Computed values

rev-vdW-DF2//r2SCAN+rVV10 gives the reaction Al(en)* + 3 F* → AlF3(en)(g) (en = ethylenediamine) at the added Al atom (originally bonded to 5 F) on α-AlF3(01-12) with one extra AlF3 formula unit (1.92 nm² supercell) (remark: not checked against measurements) an E_des(etch product) of 3.82 eV.
RPBE//r2SCAN+rVV10 predicts that the reaction Hf(acnac)* + 3 Cl* → Hf vacancy + HfCl3(acnac)(g) (acnac = 4-iminopent-2-en-2-olate) at a top Hf atom (originally bonded to 4 O and 3 Cl) on chlorinated monoclinic HfO2(-111), with 9.2 Cl per nm² (1.31 nm² cell) (remark: not checked against measurements; includes the strain of a crowded layer; may include a rearrangement of the surface) has an E_des(etch product) of -0.35 eV.
RPBE//r2SCAN+rVV10 predicts that the reaction In(OiPr)3* → In vacancy + In(OiPr)3(g) at a top In atom (originally bonded to 6 F) on (01-12) surface of InF3 (1.17 nm² supercell) (remark: not checked against measurements; a state may be metastable) has an E_des(etch product) of 1.66 eV.
RPBE//r2SCAN+rVV10 gives the reaction Cu(acac)* → Cu vacancy + Cu(acac)(g) at a top Cu atom (originally bonded to 3 Br) on (110) surface of CuBr (1.78 nm² supercell) (remark: not checked against measurements; the whole slab distorted, so it may not be the real surface) an E_des(etch product) of 0.36 eV.
r2SCAN+rVV10 predicts that the reaction Zr(NH3)* + 4 F* → Zr vacancy + ZrF4(NH3)(g) at a top Zr atom (originally bonded to 6 F; already out on the surface, 6.4 Å from its lattice site) on fluorinated monoclinic ZrO2(-111), with 18.0 F per nm² (in a rebuilt form of the surface, 1.33 nm² cell) (remark: not checked against measurements; includes a rearrangement of the surface; the surface has many rebuilt forms, and lower ones may exist; the surface is metastable, as it has a lower form) has an E_des(etch product) of 2.93 eV.
ωB97M-V//r2SCAN+rVV10 predicts that the reaction Y(OCH3)* + 2 F* → Y vacancy + YF2(OCH3)(g) at a top Y atom (originally bonded to 3 O and 3 F) on fluorinated bixbyite Y2O3(111) with 3.1 F/nm² (1.94 nm² supercell) (remark: not checked against measurements) has an E_des(etch product) of 9.04 eV.
r2SCAN+rVV10 predicts that the reaction Cu(TMEDA)* + Cl* → Cu vacancy + CuCl(TMEDA)(g) (TMEDA = tetramethylethylenediamine) at a top Cu atom (originally bonded to 3 Cl) on (110) surface of CuCl (1.60 nm² supercell) (remark: not checked against measurements; the whole slab distorted, so it may not be the real surface) has an E_des(etch product) of 2.21 eV.
rev-vdW-DF2//r2SCAN+rVV10 predicts that the reaction Ga(PMe3)2* + 3 F* → GaF3(PMe3)2(g) at the added Ga atom (originally bonded to 6 F) on GaF3(01-12) carrying one additional GaF3 formula unit (2.01 nm² supercell) (remark: not checked against measurements; a state may be metastable) has an E_des(etch product) of 3.32 eV.
r2SCAN+rVV10 predicts that the reaction NiH* + F* → Ni vacancy + NiHF(g) at a top Ni atom (originally bonded to 5 F) on (110) surface of NiF2 (1.20 nm² supercell) (remark: not checked against measurements; a structure isn't fully relaxed) has an E_des(etch product) of 5.51 eV.
RPBE//r2SCAN+rVV10 predicts that the reaction CaI* + F* → Ca vacancy + CaFI(g) at a top Ca atom (originally bonded to 7 F) on (111) surface of CaF2 (1.52 nm² supercell) (remark: not checked against measurements) has an E_des(etch product) of 4.33 eV.
r2SCAN+rVV10 gives the reaction TiH3* + F* → Ti vacancy + TiH3F(g) at a top Ti atom (originally bonded to 4 O and 2 F) on fluorinated anatase TiO2 (101) slab with 10.3 F atoms per square nanometre (1.16 nm² supercell) (remark: not checked against measurements; a state may be metastable) an E_des(etch product) of 4.05 eV.
rev-vdW-DF2//r2SCAN+rVV10 gives the reaction Hf(C2H5)4* → Hf vacancy + Hf(C2H5)4(g) at a top Hf atom (originally bonded to 6 F) on glassy HfOF2 (1.39 nm² supercell) (remark: not checked against measurements; one site of one small amorphous model) an E_des(etch product) of 1.70 eV.
HSE06-D3(BJ)//r2SCAN+rVV10 predicts that the reaction Mg(acnac)2* → Mg vacancy + Mg(acnac)2(g) (acnac = 4-iminopent-2-en-2-olate) at a top Mg atom (originally bonded to 5 Cl) on MgCl2(10-14) (1.56 nm² cell) (remark: not checked against measurements) has an E_des(etch product) of 2.64 eV.
ωB97M-V//r2SCAN+rVV10 predicts that the reaction Sc(THF)2* + 3 F* → Sc vacancy + ScF3(THF)2(g) at a top Sc atom (originally bonded to 5 F) on fivefold-coordinated site on ScF3(100) (1.62 nm² supercell) (remark: not checked against measurements; a state may be metastable; includes a rearrangement of the surface; the vacancy's form may be peculiar to r2SCAN+rVV10) has an E_des(etch product) of 4.89 eV.
rev-vdW-DF2//r2SCAN+rVV10 predicts that the reaction Mn(CF3COO)* + Cl* → Mn vacancy + MnCl(CF3COO)(g) at a top Mn atom (originally bonded to 5 Cl) on (10-14) surface of MnCl2 (1.58 nm² supercell) (remark: not checked against measurements) has an E_des(etch product) of 2.37 eV.
RPBE//r2SCAN+rVV10 gives the reaction ZrH2* + 2 F* → Zr vacancy + ZrH2F2(g) at a top Zr atom (originally bonded to 6 F) on β-ZrF4(-111) surface (1.80 nm² supercell) (remark: not checked against measurements) an E_des(etch product) of 1.22 eV.
ωB97M-V//r2SCAN+rVV10 gives the reaction Al(CF3COO)3* → Al vacancy + Al(CF3COO)3(g) at a top Al atom (originally bonded to 3 O and 3 F) on fluorinated α-phase Al2O3(0001) with 15.3 F per square nanometre (1.37 nm² supercell) (remark: not checked against measurements) an E_des(etch product) of 3.53 eV.
ωB97M-V//r2SCAN+rVV10 predicts that the reaction Li(CF3COO)* → Li vacancy + Li(CF3COO)(g) at a top Li atom (originally bonded to 5 F) on LiF(100) (1.18 nm² cell) (remark: not checked against measurements) has an E_des(etch product) of 3.19 eV.
rev-vdW-DF2//r2SCAN+rVV10 predicts that the reaction Ba(C2H5)2* → Ba vacancy + Ba(C2H5)2(g) at a top Ba atom (originally bonded to 7 F) on BaF2(111) (1.48 nm² cell) (remark: not checked against measurements) has an E_des(etch product) of 4.80 eV.
RPBE//r2SCAN+rVV10 predicts that the reaction Zn(CH3CN)* + 2 F* → Zn vacancy + ZnF2(CH3CN)(g) at a top Zn atom (originally bonded to 5 F) on (110) surface of ZnF2 (1.65 nm² supercell) (remark: not checked against measurements) has an E_des(etch product) of 1.95 eV.
RPBE//r2SCAN+rVV10 gives the reaction Sn(NH3)2* + 4 F* → Sn vacancy + SnF4(NH3)2(g) at a top Sn atom (originally bonded to 5 O and 1 F) on fluorinated (110) surface of rutile SnO2 bearing 9.3 F atoms per nm² (1.29 nm² supercell) (remark: not checked against measurements; a state may be metastable; sensitive to the slab's thickness) an E_des(etch product) of 0.25 eV.
r2SCAN+rVV10 gives the reaction Co(HCOO)* + Cl* → CoCl(HCOO)(g) at the added Co atom (originally bonded to 4 Cl) on CoCl2(10-14) carrying one additional CoCl2 formula unit (1.49 nm² supercell) (remark: not checked against measurements) an E_des(etch product) of 1.82 eV.
ωB97M-V//r2SCAN+rVV10 gives the reaction PbBr* + F* → Pb vacancy + PbFBr(g) at a top Pb atom (originally bonded to 7 F) on β-PbF2(111) surface (1.35 nm² supercell) (remark: not checked against measurements; may include a rearrangement of the surface; the vacancy's form may be peculiar to r2SCAN+rVV10) an E_des(etch product) of 2.94 eV.
ωB97M-V//r2SCAN+rVV10 predicts that the reaction MgCl* + F* → Mg vacancy + MgFCl(g) at a top Mg atom (originally bonded to 3 O and 3 F) on fluorinated MgO(111), with 13.1 F per nm² (1.22 nm² cell) (remark: not checked against measurements) has an E_des(etch product) of 6.09 eV.